Crystal; Symmetry; Functional; Heat of formation [eV per atom]
Lu1 Mg2 Zn4; I4/mmm; DFT-r2SCAN; -0.20
Al1 O6 Sc3; P-3m1; DFT-PBEsol; -3.23
CaLa2Ru; P4/mmm; LAK; -0.16
Ga4Te3Se3; P1; OFR2; -0.48